## 4H-ZnS [P63mc], started as P63mc (form 2)
PBEsol results
total energy with respect to the P63mc structure (form 1): 0.79 meV per atom

## 2H-SiC, initial structure: wurtzite
PET-OMat-S (machine-learned potential) results
total energy with respect to the P63mc structure (form 1): 7.64 meV per atom